RPBE predicts that the Cl-decorated (11$\bar{2}$4)[1$\bar{1}$00] symmetric tilt grain boundary in hcp Ru (1.55 at/nm² of solute) (remark: the same calculation in r2SCAN missed its lab check) has a minimum segregation energy over all sites, relative to the most stable bulk Ru site (negative if bound) of -1.71 eV.